Calculated properties

Sr<sub>2</sub>AgAuSb<sub>2</sub> [P-6m2] | r²SCAN+rVV10 | states at the Fermi level 0.014 per eV per atom
EuTa<sub>6</sub>O<sub>16</sub> [Amm2] | r²SCAN | states at the Fermi level 0.19 per eV per atom
NbPtAl [P63/mmc] | r²SCAN | states at the Fermi level 0.61 per eV per atom
Y<sub>2</sub>Co<sub>12</sub>Si<sub>7</sub> [P-6] | r²SCAN | states at the Fermi level 0.57 per eV per atom
Sr<sub>2</sub>Ir<sub>3</sub>PdAs<sub>4</sub> [P-4m2] | r²SCAN | states at the Fermi level 0.41 per eV per atom
BaRh2Cu [R-3m] | r²SCAN | states at the Fermi level 0.90 per eV per atom
Ni<sub>7</sub>GeP<sub>2</sub> [I4/mmm] | r²SCAN | states at the Fermi level 0.54 per eV per atom
Tl<sub>9</sub>ThTe<sub>6</sub> [I4/m] | r²SCAN+rVV10 | states at the Fermi level 0.41 per eV per atom
ScZr3 [P63/mmc] | r²SCAN | states at the Fermi level 0.70 per eV per atom
Sc<sub>2</sub>HfIr<sub>2</sub> [P-3m1] | r²SCAN | states at the Fermi level 0.52 per eV per atom
Y2Zn4GaAl3 [P-4m2] | r²SCAN | states at the Fermi level 0.23 per eV per atom
La<sub>8</sub>Sn<sub>5</sub>Bi [I-4] | r²SCAN | states at the Fermi level 0.87 per eV per atom
YbTi<sub>2</sub>Al<sub>20</sub> [Fd-3m] | r²SCAN | states at the Fermi level 0.35 per eV per atom
WMoTeS<sub>3</sub> [P3m1] | r²SCAN+rVV10 | states at the Fermi level 0.057 per eV per atom
LaAuGa<sub>2</sub> [Cmcm] | r²SCAN | states at the Fermi level 0.26 per eV per atom
NiPtGe<sub>2</sub> [P2<sub>1</sub>/m] | r²SCAN | states at the Fermi level 0.38 per eV per atom
Hf<sub>6</sub>Fe<sub>2</sub>N [P2<sub>1</sub>/c] | r²SCAN | states at the Fermi level 0.65 per eV per atom
Pa<sub>3</sub>Hg [P4/mmm] | r²SCAN | states at the Fermi level 1.69 per eV per atom
Mg<sub>2</sub>RuZn<sub>6</sub> [C2/m] | r²SCAN | states at the Fermi level 0.28 per eV per atom
Sr<sub>3</sub>Rh<sub>2</sub> [Cmmm] | r²SCAN | states at the Fermi level 0.61 per eV per atom
Pd<sub>6</sub>Au<sub>5</sub>Sb [Immm] | r²SCAN | states at the Fermi level 0.27 per eV per atom
MgAl5 [P1] | r²SCAN | states at the Fermi level 0.38 per eV per atom
Ca2NiAu3Al4 [P-4m2] | r²SCAN | states at the Fermi level 0.46 per eV per atom
Sr<sub>3</sub>Cu<sub>2</sub>Zn<sub>4</sub> [P-6m2] | r²SCAN | states at the Fermi level 0.61 per eV per atom
Hf<sub>5</sub>ZrIn<sub>6</sub> [Immm] | r²SCAN | states at the Fermi level 0.58 per eV per atom
Fe<sub>2</sub>RhO [P3m1] | r²SCAN | states at the Fermi level 0.68 per eV per atom
V<sub>6</sub>CrMn [Amm2] | r²SCAN | states at the Fermi level 0.87 per eV per atom
Ba<sub>2</sub>In<sub>3</sub>Sn [Cm] | r²SCAN | states at the Fermi level 0.38 per eV per atom
LaRhSe [P3m1] | r²SCAN | states at the Fermi level 0.10 per eV per atom
Ba<sub>2</sub>BiTe [Cmcm] | r²SCAN+rVV10 | states at the Fermi level 0.10 per eV per atom
CsEuZnSe<sub>3</sub> [Cmcm] | r²SCAN+rVV10 | states at the Fermi level 0.43 per eV per atom
MgZnAl3 [P21/m] | r²SCAN | states at the Fermi level 0.38 per eV per atom